At the r2SCAN level, Cr substituting for Zn in LiNbO3-type ZnTiO3 (R3c) (1 in 8) (remark: doubtful) shows a total spin moment per cell of 4 μ_B.

At the PBE0 level, orthorhombic Ag3AsS4 (#31) shows a theoretical E_gap (HOMO-LUMO) of 2.339 eV.

At the r2SCAN level, a neutral Sr-site vacancy in rhombohedral BaSrTe2 (#160) (periodic cell with 28 atoms) (remark: doubtful: the moment doesn't fit the electron count, so bands are partly filled on this k-mesh) shows a theoretical maximum gap around the Fermi energy of 2.152 eV and a theoretical E_gap (HOMO-LUMO) of 0.000 eV.

At the HSE06 level, tetragonal IrNi (#141) (remark: doubtful: it includes the strain energy of another functional's geometry) shows a heat of formation of 0.07 eV atom⁻¹.

According to r²SCAN+SOC, neutral C on the Si site in tetragonal TaSiC2 (#115) (32-site supercell, all Δμ = 0 relative to the elemental phases) has an E_form of 4.76 eV.

At the HSE06 level, neutral Zn on the Hg site in orthorhombic HgZnTe2 (#33) (periodic cell with 32 atoms) shows a theoretical maximum gap around the Fermi energy of 1.090 eV and a theoretical E_gap (HOMO-LUMO) of 1.090 eV.

According to HSE06+D3(BJ), an atomically thin sheet of orthorhombic GdSI (#59) (number of layers: 2) has an electron affinity of 3.84 eV.

According to SevenNet-l3i5+D3(BJ) (machine-learned potential), a neutral Hf-site vacancy (site 2 of 2) in trigonal Hf2ZrSiC4 (#156) (32-site supercell, all Δμ = 0 relative to the elemental phases) has an E_form of 7.50 eV.

At the HSE12+SOC level, the monoclinic ScAlGe (100) surface (#12) (film 12.3 angstroms in thickness) (remark: doubtful: it includes the strain energy of another functional's geometry) shows an E_surf of 1.06 J/m2.

At the PET-MAD-S 1.6 (machine-learned potential) level, a neutral Ti-site vacancy (site 1 of 3) in tetragonal Ti3Ta2NbRu6 (#99) (24-site supercell, all Δμ = 0 relative to the elemental phases) shows an E_form of 2.38 eV.

At the PET-OMat-S (machine-learned potential) level, hexagonal Au3Ag3Al2 (#189) (remark: without LO-TO splitting) shows a highest-frequency Γ mode without LO–TO splitting of 259 cm-1.

At the vdW-DF3-opt2 level, orthorhombic ZrCuSi (#62) shows a D(E) averaged from about 0.4 eV below to about 0.4 eV above EF of 0.450 states/eV per atom.

At the r2SCAN level, a substitutional Sn impurity at the Ta site in trigonal TaSi2 (#151) (1/9 substitution) shows a unit-cell parameter a of 4.788 angstrom, a lattice constant c of 6.673 angstrom, an average nearest-neighbor distance at the 10-coordinate dopant site of 2.829 angstrom and an atomic volume change ΔΩ/Ω0 of 2.491 %.

According to MACE-MPA-0 (machine-learned potential), the triclinic Ti5Mo (001) surface (#2) (film 6.6 angstroms in thickness) has an E_surf of 1.72 J/m2.

At the LDA level, AuCu2Ag4In2 (Cm) shows a cell volume per atom of 16.1 Å3/atom.

At the r²SCAN+rVV10 level, a sheet of YGaI4 (C2/m) (1 layer) shows an electron affinity of 3.89 eV.